Simulation summary

crystal  space group  system  theory  remark  result  measured
TiW2Al2  P4/mbm, tetragonal  -  HSE06  -  theoretical VBM–CBM gap 0.00 eV  -
InGaPSb  Pmm2  -  vdW-DF2  -  theoretical VBM–CBM gap 0.00 eV  -
vacancy-ordered double perovskite Cs2ZrBr6  -  -  PBEsol  -  static dielectric constant κ 7.6  -
Ba2GeO4  Ama2, orthorhombic  -  PBEsol  -  minimum optical phonon frequency ω_min at the Γ point (imaginary modes negative) 54.68 cm-1; average electronic part of the relative permittivity 3.654; n∞ (orientational average) 1.912  Ba2GeO4 (orthorhombic, Pnma): refractive index = 1.87 (at 589 nm, greatest principal value)
LiCdPTe4  I-4, tetragonal  -  PET-OMat-S (machine-learned potential)  -  minimum optical phonon frequency ω_min at the Γ point (imaginary modes negative) 20.00 cm-1  -
In5P4As  I-4m2  -  PBEsol  -  hole effective mass (harmonic mean over directions) 0.077 m₀; isotropic shear modulus μ (Hill approximation) 31.04 GPa; Hill Young's modulus EH 80.24 GPa; second-order elastic constant C11 112.9 GPa; second-order elastic constant C12 29.51 GPa  -
Sr2Au4ZnGaIn2  C222, orthorhombic  -  PBEsol  -  density of states within about 0.2 eV of the Fermi energy 0.465 states/eV per atom; isotropic shear modulus μ (Hill approximation) 13.21 GPa; Hill Young's modulus EH 37.36 GPa; ν_VRH 0.414; polycrystalline longitudinal elastic wave velocity vl 3.039 km/s; vt (polycrystal) 1.165 km/s  -
In3AlP4  I-42m, tetragonal  on the lattice of In3AlAs4  r2SCAN  without LO-TO splitting  highest optical phonon frequency at Γ 354 cm-1  -
Ag2HgSnS2Te2  C2, monoclinic  -  PBEsol  -  θD from elastic constants 163.8 K  -
CaCu2Ga3  P6/mmm, hexagonal  -  r²SCAN+SOC  -  theoretical VBM–CBM gap 0.00 eV  -
V2MoRu  Fm-3m, cubic  -  PET-OMAD-S (machine-learned potential)  -  E_form -0.27 eV per atom  -
Hf2GaC  R-3m  -1.5% uniaxial strain along [11-20]  HSE06  -  density of states within about 0.2 eV of the Fermi energy 0.229 states/eV per atom; mean Fermi speed 6.624 10⁵ m/s; strain-induced change in total energy 2.983 meV atom⁻¹; uniaxial stress (+ tensile, − compressive) -3.991 GPa  -